* α-Al2O3, substitutional gold impurity at the aluminum site (AuAl), defect charge +1, electron spin 1/2, point symmetry ~C1: PBEsol on HSE06 geometries total spin-up minus spin-down population of the Al atoms 0.00 electrons, total spin-up minus spin-down population of the Au atoms 0.39 electrons, total spin-up minus spin-down population of the O atoms 0.61 electrons